At the r2SCAN+U level, triclinic Co4 O12 Ra1 Sr3 (P1, triclinic) shows a calculated minimum vertical gap between the valence and conduction bands of 1.62 eV and a calculated band gap including spin-orbit coupling of 1.55 eV.
At the r2SCAN meta-GGA level, the 237Np Mössbauer spectrum of TlCuNpS3 (Cmcm) shows a δIS (Np, rel. to NpAl2) of 1 mm/s.